Computed values

The reaction [C2H5O]* + Hf(NEtMe)4 → NEtMe* + [C2H5O]Hf(NEtMe)3 (Hf(NEtMe)4 = tetrakis(ethylmethylamido)hafnium) at a full inhibitor layer of ethanol (bound by EtOH → C2H5O* + ½ H2; 4.7 per nm²) on bare Cu(111) (1.48 nm² cell) was studied in rev-vdW-DF2//r²SCAN+rVV10 (remark: not checked against measurements; a surface atom is drawn up, over an unknown barrier), where its ΔE, separated reactants → adsorbed products equals 0.29 eV and its energy of the separated products relative to the separated reactants equals 0.77 eV. A substitutional Mn impurity at the Ga site (Mn_{Ga}) in IGZO (InGaZnO4) (space group P2/m, #10) (chemically ordered cations, lowest-energy relaxed structure in each charge state) was studied in DD-r²SCAN (remark: the supercell may bias an open shell's anisotropy; not checked against measurements), where its lowest eigenvalue of the elastic dipole tensor in charge state -1, with the Fermi level at the VBM (positive for lattice expansion) equals 3.4 eV, its intermediate principal component of the defect elastic dipole in charge state -1, Fermi energy at the valence-band maximum, positive for a defect that expands the host equals 6.9 eV and its maximum eigenvalue of the elastic dipole tensor P_ij for q = -1 and E_F = E_VBM (positive = expansive) equals 10.3 eV. Within DFT-LDA, AlN (wurtzite), Y content 33.3% of cation sites ((0001) film, equibiaxial strain +3%, one SQS realization, cell contents Al32Y16N48) (remark: the same calculation in r2SCAN+rVV10 missed its lab check) is found to have a square of the thickness-mode electromechanical coupling factor k_t of 22.8 %. Within LAK + Landauer transport, interstitial O at the Σ11 (113)[1-10] symmetric tilt grain boundary in fluorite CoSi2 (2.13 solute atoms per nm²) (remark: the same calculation in r2SCAN missed its lab check on pure metals' clean boundaries; may not be converged) is found to have an increase in resistance-area product over the clean boundary of 0.47 fΩ m², a RA of 2.53 fΩ m², a mean probability of electron backscattering at the interface of 66.9 % and a ballistic Landauer conductance per unit area of 0.2638 ×10¹⁵ S/m².